Simulation summary

W2ReC3(20-23) (P63/mmc)
functional: DFT (r2SCAN)
surface energy per unit area: 3.70 J m-2

Mg3Rh4Al(101) (I41/amd)
functional: DFT (r2SCAN)
surface energy per unit area: 1.95 J m-2

ScTi2B6(10-13) (P6/mmm)
functional: DFT (r2SCAN)
surface energy per unit area: 3.02 J m-2

ZrTe2(0001) (R-3m)
functional: r2SCAN+D4
surface energy per unit area: 0.11 J m-2

Bi14O20(SO4) (Cm), (20-1) surface
functional: DFT (r2SCAN)
surface energy per unit area: 0.33 J m-2

Ca3Al2Sb4(20-1) (C2/c)
functional: DFT (r2SCAN)
remark: may be polar
surface energy per unit area: 0.57 J m-2

Pr4As3(100) (I-43d)
functional: r2SCAN+rVV10
surface energy per unit area: 1.19 J m-2

Ti4GaC3 (P63/mmc), (0001) surface
functional: DFT (r2SCAN)
surface energy per unit area: 2.26 J m-2

Cs2BeGeTe4(11-2) (C2/c)
functional: r2SCAN+rVV10
surface energy per unit area: 0.26 J m-2

MoO3 (Pc), (001) surface
functional: DFT (r2SCAN)
surface energy per unit area: 0.29 J m-2

CoBeB (P-62m), (20-21) surface
functional: DFT (r2SCAN)
surface energy per unit area: 2.22 J m-2

Rb6MnInO6(11-1) (P21)
functional: DFT (r2SCAN)
surface energy per unit area: 0.30 J m-2

Cs8AlO4 (I-42m), (112) surface
functional: DFT (r2SCAN)
remark: perhaps lowered by a distortion
surface energy per unit area: 0.03 J m-2

NdCrBeB3 (Cmmm), (221) surface
functional: DFT (r2SCAN)
surface energy per unit area: 2.05 J m-2

Ba4TiTa3O12(100) (P4/mmm)
functional: DFT (r2SCAN)
surface energy per unit area: 1.25 J m-2

CsTaW2N6(102) (I41/amd)
functional: DFT (r2SCAN)
remark: perhaps lowered by a distortion
surface energy per unit area: 1.44 J m-2